ωB97X-D3(BJ) run on gaseous Bi(NH2)3⁺, doublet, cation of: triamidobismuth finished: center-to-ligand d_min(Bi–N) = 2.049 Å, maximum Bi–N distance (central atom to ligand) = 2.220 Å, smallest N–Bi–N bond angle = 72 deg, θ_max(N–Bi–N) = 94 deg